DFT results

## PrCsS₂ (R3̄m), (112̄0) slab, 8.4 Å thick film
PBEsol+SOC results
E_vac − EF: 2.79 eV

## Cu₄As (I4/m), (1 0 0) slab, 8.7 Å thick film
DFT-PBEsol results
E_vac − EF: 4.47 eV

## MnSrSb₂ (P4/nmm), (1 0 1) slab, 8.1 Å thick film
DFT (LDA) results
remark: not the ground state
E_vac − EF: 3.56 eV

## Ta2IrAl3 (P63/mmc), (10-10) surface, 13.3 Å film
hybrid DFT (HSE06) results
E_vac − EF: 4.03 eV

## BaLa2Zn3 (P4/mmm), (101) surface, 14.3 Å film
HISS results
E_vac − EF: 2.70 eV

## Ir5InAl4 (P4/mmm), (101) surface, 8.8 Å film
BLYP results
E_vac − EF: 3.39 eV

## PtMg₂ (I4/mcm), (1 0 1) slab, 6.3 Å thick film
DFT (r2SCAN) results
E_vac − EF: 3.91 eV

## CaVGe3 (P63/mmc), (10-10) surface, 15.9 Å film
hybrid DFT (HSE06) results
E_vac − EF: 4.07 eV

## ZnAgTe₂, (110) thin film, around 9 angstroms thick, outermost tellurium swapped out for selenium
SOGGA results
remark: doubtful: the cells may differ in a second way, such as a distortion that only some of them made, so their differences needn't come from the stated change
E_vac − EF: 5.27 eV

## SnAg₂ (I4/mmm), (1 0 0) slab, 7.3 Å thick film
DFT (r2SCAN) results
E_vac − EF: 4.27 eV

## NiFeCaAs₂, (100) thin film, around 8 angstroms thick, outermost arsenic swapped out for bismuth
DFT (r2SCAN) results
remark: doubtful
E_vac − EF: 4.07 eV

## NiCoFeMn (I4̄m2), (1 0 0) slab, 6.9 Å thick film
HSEsol results
remark: doubtful
E_vac − EF: 4.49 eV

## Pt₂Te (P6₃/mmc), (101̄0) slab, 13.5 Å thick film
DFT (r2SCAN) results
E_vac − EF: 4.93 eV

## Ni₃Pt₃Mo (P6₃/m), (0001) slab, 8.6 Å thick film
hybrid DFT (HSE06) results
E_vac − EF: 5.27 eV

## TaWO4 (Cm), sheet, 1 layer
DFT (r2SCAN) results
E_vac − EF: 7.31 eV

## Ti₆ZrGe₄ (R3̄m), (0001) slab, 14.0 Å thick film
HSE12s results
E_vac − EF: 4.63 eV

## InAu₂Th (Fm3̄m), (1 1 0) slab, 7.5 Å thick film
hybrid DFT (HSE06) results
remark: doubtful
E_vac − EF: 3.71 eV

## TiV2, (10-10) film, about 13 Å thick, with Nb for the outermost V
DFT (r2SCAN) results
E_vac − EF: 3.84 eV

## GaPd₂Sr₂ (Fdd2), (1 0 0) slab, 7.6 Å thick film
hybrid DFT (HSE06) results
E_vac − EF: 2.94 eV

## Pd₄PtTa₂ (C2/m), (0 0 1) slab, 12.6 Å thick film
DFT (r2SCAN) results
E_vac − EF: 4.64 eV

## TaSiTe (P4/nmm), two-dimensional crystal, 1L
DFT (LDA) results
E_vac − EF: 4.46 eV

## PdZr₆Se₂, (101̄0) thin film, ~13 Å thick, indexed on the ordered crystal's axes, outermost Zr replaced by Sn
DFT-PBEsol results
E_vac − EF: 4.35 eV

## Cu₄Pd₄Pt (I4/mmm), (0 0 1) slab, 3.7 Å thick film
DFT-PBEsol results
E_vac − EF: 5.10 eV

## TiTa2NbC4 (P4/mmm), (110) surface, 4.4 Å film
DFT-PBEsol results
E_vac − EF: 3.49 eV

## GaHf₄AsN₂ (P6̄m2), (112̄0) slab, 4.9 Å thick film
DFT (r2SCAN) results
E_vac − EF: 3.64 eV

## ZnPt₆La₂, (0001) thin film, approximately 12 Å thick, indexed in the unit cell of the ordered structure
DFT (r2SCAN) results
remark: doubtful
E_vac − EF: 4.75 eV

## MoTa₃ (C2/m), (1 0 0) slab, 4.6 Å thick film
DFT (r2SCAN) results
E_vac − EF: 4.61 eV

## ScPd (Cmcm), (001) surface, 8.9 Å film
hybrid DFT (HSE06) results
E_vac − EF: 3.80 eV

## Al₂Ta₃C (P4₁32), (0 0 1) slab, 3.5 Å thick film
MS1 results
E_vac − EF: 3.92 eV

## CoIrTa₄ (P4/mcc), (1 0 1) slab, 9.8 Å thick film
hybrid DFT (HSE06) results
E_vac − EF: 4.48 eV

## GaCuZr (P6̄m2), (112̄0) slab, 4.1 Å thick film
r2SCAN+D3(BJ)-ATM results
E_vac − EF: 4.27 eV

## In₅Ti₂ (P4/mbm), (1 0 0) slab, 14.9 Å thick film
DFT (r2SCAN) results
E_vac − EF: 3.88 eV